{"formula": "bare Ru(0001) surface", "case": "tricarbonyl(trimethylenemethane)ruthenium adsorbed on a full inhibitor layer of butylamine (bound by BuNH2 → C4H10N* + ½ H2; 2.5 per nm²), 1.57 nm² of surface per supercell", "xc": "transition-state theory on optB88-vdW//r2SCAN+rVV10", "remark": "not checked against measurements; it binds more strongly between the inhibitors; with estimated vibrations", "Arrhenius activation energy for molecular desorption (250 °C) [eV]": 0.69, "log10(k_des/s⁻¹) for molecular desorption at 150 °C": 9.3, "log10(k_des/s⁻¹) for molecular desorption at 250 °C": 10.9, "log10(k_des/s⁻¹) for molecular desorption at 350 °C": 11.9}